{"compound": "RhKF6", "space_group": "R-3, #148", "method": "r²SCAN", "V/N [Å³ per atom]": 14}
{"compound": "TcMnBa2O6", "space_group": "Pmn21, #31", "method": "r²SCAN+U", "maximum local magnetic moment [μB]": 2.45, "saturation magnetic polarisation Js [T]": 0.00, "lowest energy among non-FM spin configurations, referenced to FM [meV per magnetic atom]": -242}